Calculated properties

a mean-field microkinetic model on rev-vdW-DF2 (worse than guessing on published processes) run on thermal ALD of RuAl on Al-terminated RuAl(100) from Ru(C6H6)(chd), then Al(C2H5)3, doses: 10 Pa for 2 s then 100 Pa for 10 s, with 5 s purges, chd: 1,3-cyclohexadiene (remark: this model missed its lab check; growth from the precursor alone may be false; the model has no sink for the precursor's carbon, so any that stays limits growth; the cycles deposit an excess of the co-reactant's metal, off the film's composition; the co-reactant alone keeps depositing its own metal) finished: net Al GPC at 400 °C = 480000 atoms/nm², net Ru GPC at 400 °C = 0.70 atoms/nm²
a mean-field microkinetic model on rev-vdW-DF2 (worse than guessing on published processes) run on thermal ALD of NiAl on Al/Ni-terminated NiAl(110) from Ni(tmeda)Cl2, then AlI3, then H2, doses: 10 Pa for 2 s then 100 Pa for 10 s then 100 Pa for 10 s, with 5 s purges, tmeda: tetramethylethylenediamine (remark: this model missed its lab check; the model has no sink for the precursor's carbon, so any that stays limits growth; self-limited growth, off the film's composition, with solid C favoured; not yet steady) finished: net Al GPC at 200 °C = 0.0071 atoms/nm², net Ni GPC at 200 °C = 0.17 atoms/nm²
a mean-field microkinetic model on r²SCAN+rVV10//rev-vdW-DF2 (worse than guessing on published processes) run on thermal ALD of CuAl2 on Al-terminated θ-CuAl2(001) from Cu(hfac)(vtms), then Al(N(CH3)2)3, then H2, doses: 10 Pa for 2 s then 100 Pa for 10 s then 100 Pa for 10 s, with 5 s purges, hfac: hexafluoroacetylacetonate, vtms: vinyltrimethylsilane, SiC5H12 (remark: this model missed its lab check; the model has no sink for the precursor's carbon, so any that stays limits growth; saturation is unsure, as dense layers rebuild the surface; no growth of CuAl2, with solid C favoured; that may be false, as this functional puts deposition too far uphill) finished: net Al GPC at 300 °C = 0.00 atoms/nm², net Cu GPC at 300 °C = 0.00 atoms/nm²
a mean-field microkinetic model on r²SCAN+rVV10//rev-vdW-DF2 (worse than guessing on published processes) run on thermal ALD of Al3Sc on Al/Sc-terminated Al3Sc(111) from ScCp3, then AlH3(N(CH3)3), doses: 10 Pa for 2 s then 100 Pa for 10 s, with 5 s purges (remark: this model missed its lab check; the precursor already loosens a ligand as it lands; the model has no sink for the precursor's carbon, so any that stays limits growth; saturation is unsure, as dense layers rebuild the surface; the cycles deposit an excess of the co-reactant's metal, with solid Al4C3 favoured; the co-reactant alone keeps depositing its own metal) finished: net Al GPC at 200 °C = 4.2e+06 atoms/nm², net Sc GPC at 200 °C = 0.00 atoms/nm², net Al GPC at 300 °C = 1.2e+07 atoms/nm², net Sc GPC at 300 °C = 0.00 atoms/nm²
a mean-field microkinetic model on r²SCAN+rVV10//rev-vdW-DF2 (worse than guessing on published processes) run on three-step thermal ALD of CoAl with Co(CO)3(NO), AlI3 and H2 pulses, in that order, on CoAl(110) with mixed Al–Co termination, doses: 10 Pa for 2 s then 100 Pa for 10 s then 100 Pa for 10 s, with 5 s purges (remark: this model missed its lab check; growth from the precursor alone may be false; the model has no sink for the precursor's carbon, so any that stays limits growth; saturation is unsure, as dense layers rebuild the surface; the slab's lower magnetic state isn't used; no growth of CoAl, with solid AlN favoured; that may be false, as this functional puts deposition too far uphill) finished: net Al GPC at 100 °C = 0.00 atoms/nm², net Co GPC at 100 °C = 0.00 atoms/nm²